Crystal; Space group; Theory; V/N [Å³/atom]
Gd(HSO4)3; P63; r2SCAN; 11.3
YNb2N4; Cmcm; r2SCAN; 11.7